First-principles data

With LDA, we obtain for a 2D sheet of O3 Pb2 Zn1 a mean electron effective mass of 0.45 electron masses.
With PBE, we obtain for ordered Sn0.5Ge2.5N4 (R-3m) a lattice constant a of 5.967 Å, a lattice constant c of 14.76 Å, a density of 6.502 g/cm³ and a mean distance to the nearest neighbour of 1.966 Å.
Calculations on zinc-blende CuCl (F-43m) (-2% uniaxial strain along [001]) with PBEsol yield a lowest optical phonon at the zone centre (negative if imaginary) of 161.5 cm⁻¹.
Calculations on Cd1 F4 Sr1 (P4/mmm) with PET-MAD-S 1.6 (machine-learned potential) yield an elastic constant C44 of 13.15 GPa.
With PBE, we obtain for MoCoNi2 (F-43m) a density of states within about 0.2 eV of the Fermi level of 1.173 states/eV per atom, a mean Fermi velocity of 1.793 10⁵ m/s, a spin polarisation near the Fermi level of 20.09 % and a largest spin moment on one atom of 0.848 μB.
Calculations on ordered Ta0.2Nb0.8N (Amm2) (under biaxial strain of -1.6% in the (001) plane) with r2SCAN yield a longest distance from N to its first shell of neighbours of 2.243 Å and a strain normal to the (001) plane of 0.964 %.
With PBE, we obtain for ordered CsBr0.5I0.5 (P4/mmm) a bulk modulus of 11 GPa.
Calculations on alpha-titanium with r2SCAN yield a density of states within about 0.2 eV of the Fermi level of 0.930 states/eV per atom, a mean Fermi velocity of 3.121 10⁵ m/s, a shear modulus (Hill average) of 52.36 GPa, a Young's modulus (Hill average) of 136.8 GPa, an energy relative to the fcc structure of -70.63 meV/atom and a Poisson's ratio (Hill average) of 0.306. In the lab, it shows a shear modulus of 45.6 GPa (α), a Young's modulus of 107 GPa (α (hcp), 298 K) and a Poisson's ratio of 0.34 (>99% pure).